Computed values

rhombohedral Ge$_8$Te$_7$Se in #160 was studied in the study of doping limits (r²SCAN+rVV10, against HSE06's band edges), where its n-type pinning energy below the CBM equals 0.54 eV, its p-type pinning energy relative to the VBM equals -0.48 eV and its lesser of the p-type doping limit above E$_V$ and the n-type doping limit below E$_C$ equals -0.48 eV. Within HSE, cubic Ge(SO$_3$)(SeO$_3$) in #198 is found to have a calculated band-gap energy of 4.78 eV. rhombohedral GeTe was studied in r²SCAN+rVV10, where its crystallographic density D$_x$ equals 6.11 g/cc, its decomposition energy (negative if stable) equals 24 meV per atom and its cohesive energy equals 3.31 eV per atom. Measurements on it find a density of 6.2 g/cm³ (rhombohedral, low-temperature, experimental density) and a cohesive energy of 589 kJ/mol, or 3.05 eV per atom (heats of formation). Within HSE, monoclinic W$_9$TeO$_{30}$ in #4 is found to have a magnetic moment of 0.00 μB/atom. the hexagonal Ta$_7$Nb$_{12}$N$_{20}$(0001) surface in #187 was studied in r²SCAN, where its work function Φ equals 6.47 eV. Within the study of doping limits (r²SCAN+rVV10, against HSE06's band edges), tetragonal SnSi$_9$ in #82 is found to have a p-type pinning energy relative to the VBM of -1.28 eV and an n-type pinning energy below the CBM of -1.12 eV. Within r²SCAN+rVV10, Ag2MgSiO4 in Pc is found to have a crystallographic density D$_x$ of 5.37 g/cc, a decomposition energy (negative if stable) of 40 meV per atom and a cohesive energy of 5.01 eV per atom. Cs8Mg32Sb3As21 in P4/mmm was studied in HSE, where its calculated band-gap energy equals 1.56 eV. Within GGA-PBEsol, cubic RbAgTe in #198 is found to have a crystallographic density D$_x$ of 5.12 g/cc and a decomposition energy (negative if stable) of 51 meV per atom. Within r²SCAN, the triclinic Cs$_2$Y$_6$Ge$_5$Se$_7$(001) surface in #1 is found to have a surface energy σ of 0.22 J/m^2. Within r²SCAN+U, orthorhombic Sr$_2$FeScO$_5$ in #26 is found to have a shear modulus G of 61 GPa and an elastic modulus of 156 GPa. Within r²SCAN+rVV10, the CsCl-type RhIn(211) surface in #221 is found to have a work function Φ of 4.58 eV.